DFT results

## Mg substitutional for W at the C11b WSi2 (211) twin boundary, one impurity atom per 0.85 nm²
PBEsol results
remark: not checked against measurements
energy of the solute at its most stable segregation site minus that on a substitutional site in bulk WSi2: -1.04 eV